Simulation summary

## Ir7Cu (Fm-3m, No. 225)
GFN1-xTB (tight binding) results
V/N: 15.0 Å3/atom

## WPd3 (I4/mmm, No. 139), at 5 GPa
r2SCAN results
lowest optical-branch frequency at the BZ center (negative for an imaginary mode): 126.8 cm^-1

## ZrCuSi2 (P4/nmm)
PBEsol results
E_f: -0.62 eV per atom

## MnAgF6 (R-3, No. 148), same cell size and shape as ReAgF6
PBEsol+DMFT results
calculated band gap E_g: 0.00 eV

## RbPbSbCl6 (P312, No. 149), at 0.5 GPa
mBJ results
calculated direct gap E_g,dir: 3.896 eV

## CaHgI2 (R-3m, No. 166)
LDA results
calculated band gap E_g: 2.42 eV

## MgZnSi2P4 (I-4)
PBEsol results
E_f: -0.35 eV per atom

## AuAsTe4 (C2/m, No. 12)
HSE06 results
V/N: 26.4 Å3/atom

## BeMn4Se2Te3 (Cm, No. 8)
SevenNet-l3i5 (machine-learned potential) results
remark: not the ground state
lowest optical-branch frequency at the BZ center (negative for an imaginary mode): 34.22 cm^-1

## germylene (P43212, No. 96)
HSE06 results
calculated band gap E_g: 1.69 eV

## W3S8O (Cmmm, No. 65), at 2 GPa
r2SCAN results
largest O–ligand distance in the first coordination shell: 2.197 Å
ΔV/V: -2.276 %

## Li2CuBiS4 (I-42m)
HSE06 results
Hill-averaged shear modulus G_H: 18.34 GPa
polycrystalline Young's modulus (Hill): 47.88 GPa
c11: 58.38 GPa
c12: 40.66 GPa
c13: 30.40 GPa
c33: 52.61 GPa